Simulation summary

## MnZnPI in Cm, +2.25% biaxial strain in the (010) plane
DFT (PBE) results
volume: 27.3 Å³/atom

## La2ScAlO6 in R-3
DFT (PBE) results
volume: 12.3 Å³/atom

## MoC in P6_3/mmc, at a pressure of 10 GPa
PET-MAD-S 1.6 (machine-learned potential) results
volume: 10.1 Å³/atom

## NaLaHf2O6 in I-42m
DFT (PBE) results
volume: 13.6 Å³/atom

## Al3V3N8 in P-6
DFT (PBEsol) results
volume: 12.4 Å³/atom

## CdZn2S3 in P3m1, (0001) biaxial strain, ε = -2.4%
Stillinger-Weber (force field) results
volume: 20.8 Å³/atom

## Mo3IrO8 in R-3, -2.4% biaxial strain in the (0001) plane
PET-OMat-S (machine-learned potential) results
volume: 10.4 Å³/atom

## MnPtNi2 in Pmmm
MACE-MPA-0 (machine-learned potential) results
volume: 12.9 Å³/atom